DFT results

crystal, system, method, remark, energy of the final state with respect to the neutral passivated site alone and a free HCl molecule [eV]
"dangling bond on a Ga atom back-bonded to two As and one O, near the interface between Al₂O₃ and In₀.₅Ga₀.₅As(001) terminated by cations", "0.5 Å into the In0.5Ga0.5As from interface 1, the upper cation-terminated (001) face of In0.5Ga0.5As against Al2O3, total charge 0, reaction: among the atoms of Ga-H + HCl, a step that breaks Cl-H and forms In-Cl, Al-O and H-H", HISS, one path at one site in one model; the H2 is bound to the site; an end point may not be fully relaxed; the products have a lower arrangement; not checked against measurements, 0.25
"near-interface dangling-bond defect on a C atom bonded to three Si atoms, in SiO₂ on the polar (0001)/(000-1) surfaces of 4H-SiC", "0.8 Å into the 4H-SiC from interface 2, the C face, (000-1), of 4H-SiC against SiO2, total charge 0, reaction: C-H + HCl → C-Cl + H2", HSE06, one path at one site in one model; the products have a lower arrangement; not checked against measurements, 5.13
silicon dangling bond back-bonded to three oxygen atoms near the interface of SiO₂ with Si₀.₅Ge₀.₅(001) coherently strained to Si, "3.6 Å into the amorphous SiO2 from interface 2, total charge 0, reaction: Si-H + HCl → Si-Cl + H2", r2SCAN, one path at one site in one model; the products have a lower arrangement; not checked against measurements, -0.57